At the optPBE-vdW level, a two-dimensional crystal of Br$_{6}$Ca$_{2}$Mn (space group C2/m, monoclinic) (2-layer stack) shows an electron affinity (EA) of 4.6 eV. According to r²SCAN, a (101)-oriented CaCo$_{4}$Ge$_{4}$La surface (space group P4/mmm, tetragonal) (film 7.4 angstroms in thickness) has a N(E) within ~0.2 eV of E$_{F}$ of 0.592 states/eV per atom. At the PBEsol level, a (010)-oriented Se$_{3}$Ta$_{2}$ surface (space group P2$_{1}$/m, monoclinic) (film 5.0 angstroms in thickness) shows an E$_{surf}$ of 0.9 J/m^2. According to PBEsol, Al$_{4}$CoPt$_{3}$ (space group Im$\bar{3}$m, cubic) has a N(E) within ~0.4 eV of E$_{F}$ of 0.450 states/eV per atom, a spin polarization P close to the Fermi level of -24.04 %, a maximum zone-centre phonon frequency ω$_{max}$ of the modelled cell of 325.2 cm^-1, a largest single-site spin moment (m$_{max}$) of 0.935 μ_B and a mixing energy relative to CoAl and PtAl in the Pm$\bar{3}$m structure of 28.13 meV per atom. At the PET-MAD-S 1.6 (machine-learned potential) level, CaN$_{2}$Ta (space group R$\bar{3}$m, rhombohedral) shows a volume per atom of 12 Å³/atom. At the HSE06 level, a (010)-oriented S$_{3}$SbY surface (space group P2$_{1}$/m, monoclinic) (film 10.1 angstroms in thickness) shows an electron affinity (EA) of 3.3 eV. According to LDA, neutral Zn$_\text{Sb}$ in I$_{3}$SbZn$_{3}$ (space group Pm, monoclinic) (28-atom supercell) (remark: doubtful) has a total spin moment m$_{s}$ of the cell of 0.000 μ_B and a largest single-site spin moment (m$_{max}$) of 0.000 μ_B. According to LDA, Mg3N2 (space group P63/mmc) has a calculated energy gap of 1.3 eV. Experiment gives Mg3N2 (anti-bixbyite, Ia-3) a band gap of 2.8 eV. According to r²SCAN, Co substituting for Ga in Ga2S3 (space group I41md) (1 in 16) has a ΔE$_{sub}$ of 2.0 eV. According to r²SCAN, neutral Va$_\text{As}$ (site 4 of 5) in ordered InP$_{0.375}$As$_{0.625}$ (space group P3m1, trigonal) (48-atom supercell) (remark: doubtful) has a total spin moment m$_{s}$ of the cell of 0.333 μ_B and a largest single-site spin moment (m$_{max}$) of 0.032 μ_B. According to SCAN+rVV10, hafnium pyrovanadate (space group Pa$\bar{3}$, cubic) has a calculated largest gap near E$_{F}$ of 3.009 eV and a calculated HOMO-LUMO gap of 3.009 eV. At the PET-OMat-S (machine-learned potential) level, neutral Va$_\text{Te}$ (site 2 of 2) in PSi$_{3}$Te$_{4}$Y$_{8}$ (space group R$\bar{3}$m, rhombohedral) (32-site supercell, all Δμ = 0 relative to the elemental phases) shows an E$_{form}$ of 3.7 eV. According to r²SCAN+SOC, a neutral Cu-on-W antisite (12-fold site) in W2RuCuAl4 (space group Pmm2) (32-atom cell) has a N(E) within ~0.4 eV of E$_{F}$ of 0.472 states/eV per atom. According to AM05, Li$_\text{Ag}$ (14-fold site) in Ag$_{3}$La$_{4}$Pd (space group P4/mmm, tetragonal) (sublattice concentration 1/12) (remark: doubtful: it includes the strain energy of another functional's geometry) has a ΔE$_{sub}$ of 0.6 eV. According to PBEsol, LaRhGe (space group C2/m) has a θ$_{D}$^el of 248.7 K. According to MACE-MPA-0+D3(BJ) (machine-learned potential), As$_{3}$Ga$_{5}$NP (space group Imm2, orthorhombic) (remark: without LO-TO splitting) has a highest Γ-point phonon frequency of 381 cm^-1.